DFT results

Crystal, Case, Functional, Remark, Result
the reaction NH3* → NH2* + H* on Mo(321) precovered with 9.0 C per nm², 1.11 nm² cell, RPBE//rev-vdW-DF2, "not checked against measurements; the surface itself rearranges; the layer rearranges into a higher form than its reference, and a lower one may exist; the search may have missed a lower arrangement of the layer; may include a further rebuilding of the surface", energy of reaction with all species adsorbed separately -0.38 eV
"Si(111), with one H on each top Si atom", "etch step (*Si)SiCl3 + HCl(g) → *SiH + SiCl4(g) (HCl breaking the last Si-Si back bond), 1.15 nm² cell", r2SCAN+rVV10, -, new Si–H bond length in the product 1.50 angstrom
a free-standing (001) film of 2 cation layers cut from non-polar orthorhombic (Pbcn) HfO2, "indexed on a 4.9 × 5.7 × 5.2 Å cell, bare", LDA on r2SCAN+rVV10 geometries, "not checked against measurements; the film left that phase as it relaxed, and what it became depends on the search", slab energy in excess of the bulk crystal divided by the total area of both surfaces 1.571 J/m²; energy with respect to the bulk monoclinic (P21/c) phase 1556.0 meV per cation; absolute vacuum-level difference between the two surfaces 0.00 eV
amorphous In-Ga-Zn-O (In:Ga:Zn = 2:2:1), "O atom (bonded to 3 In; 3.08 Å from the defect) at interstitial H (charge -1; as a hydroxyl; nearest metals Zn at 2.4 Å, Ga at 2.5 Å, In at 2.5 Å, In at 3.0 Å and Ga at 3.2 Å)", LAK on r2SCAN geometries, "such values missed their lab check; a learned potential made the glass; it may ionize in a larger cell; metals trap two of the electrons, and in HSE06 such forms are almost never as stable as charge +1", ¹⁷O quadrupolar coupling constant C_Q 4.05 MHz
gas-phase dissociative electron attachment e⁻ + VO(OMe) → V(OMe) + O⁻, -, r2SCAN-D4//ωB97X-D3(BJ), not checked against measurements, thermodynamic energy threshold E_thr at 0 K 4.94 eV
Se-doped wurtzite ZnO (8.33% anion substitution), "stress-free, Zn48O44Se4 cell", r2SCAN+rVV10, -, density (ρ) 5.820 g cm⁻³; effective polar phonon frequency perpendicular to c 382 1/cm; effective frequency of polar phonons polarized along c 359 1/cm
gaseous CH2CCFCF2, -, ωB97M-V//ωB97X-D3(BJ), not checked against measurements, first adiabatic ionization energy 7.42 eV
gaseous Ta(NEtMe)2, name: bis(ethylmethylamido)tantalum, PBE0-D3(BJ)//ωB97X-D3(BJ), -, quartet–doublet electronic energy gap (E_Q − E_D) 0.10 eV